First-principles data

We ran r2SCAN on HSE06 geometries on Mn(Ga)-Si(Ga) in gallium nitride (GaN) (charge 0, spin 5/2, about Cs symmetry, nucleus: Ga with 4 N at 1.90 to 2.03 Å, 3.17 Å from the atom with the most spin, mean of 2 alike) (remark: the isotropic part lacks core polarization; in a test radical the isotropic part was over 25% off the all-electron value) and found that its isotropic ⁶⁹Ga hyperfine coupling a is 11.0 MHz and its axial ⁶⁹Ga hyperfine coupling b (A∥ = a + 2b) is 0.60 MHz.